When an O atom (neighbours Ga at 2.02 Å (which has 5 O), In at 2.12 Å (5 O), In at 2.18 Å (6 O), Zn at 2.20 Å (5 O)) in a-InGaZnO4 model prepared by cooling at 3 K/ps (non-defective cell, melt-quench realization 3, spectrum broadened by 1 eV, photon energies calibrated using the experimental ZnO peak) is calculated with r²SCAN with a full core hole (remark: such values missed their lab check; a learned potential made the glass), the photon energy at which the O K-edge absorption cross section first reaches 0.25 Mb is 531.62 eV, the O K-edge XAS centroid (528–548 eV) is 538.43 eV, the photon energy of the 1st of 3 absorption maxima at the oxygen K edge is 533.7 eV, the O K-edge XAS peak position (peak 2 of 3) is 536.2 eV and the energy of the 3rd of 3 peaks in the O K-edge XAS spectrum is 540.4 eV.
We ran ωB97M-V//ωB97X-D3(BJ) on the vapor-phase elimination of atomic O from WOF4 to give WF4 (remark: not checked against measurements) and found that its bond dissociation energy at 0 K is 6.87 eV.
We ran r²SCAN+rVV10 on a tetragonal PbZr0.5Ti0.5O3(001) film (space group P4mm) between two short-circuited NiO2-terminated LaNiO3(001) electrodes (17 cation planes thick, ending in PbO, ordered alloy, cubic perovskite LaNiO3 strained to fit the film, abrupt single-domain model, planes counted from the interface that the polarization points away from) (remark: not checked against measurements; the electrode is strained by up to 5.1%) and found that its out-of-plane polar shift between the cation and anion sublattices at cation layer 1 is 0.33 angstrom, its out-of-plane polar shift between the cation and anion sublattices at cation layer 2 is 0.29 angstrom, its out-of-plane polar shift between the cation and anion sublattices at cation layer 3 is 0.39 angstrom, its out-of-plane polar shift between the cation and anion sublattices at cation layer 4 is 0.31 angstrom, its out-of-plane polar shift between the cation and anion sublattices at cation layer 5 is 0.41 angstrom and its out-of-plane polar shift between the cation and anion sublattices at cation layer 6 is 0.31 angstrom.
We ran ωB97M-V without VV10//ωB97X-D3(BJ) on gaseous MgCp(SMe) (name: (cyclopentadienyl)(methanethiolato)magnesium) and found that its μ is 2.37 D.